low-density a-InGaZnO4 (ρ = 5.24 g/cm³), Zn atom (bonded to 4 O at 1.91 to 2.09 Å), undefected host, quenched structure no. 4 / r2SCAN with semicore states (remark: such values missed their lab check; a learned potential made the glass) / ⁶⁷Zn NMR quadrupolar coupling parameter C_Q: 17.9 MHz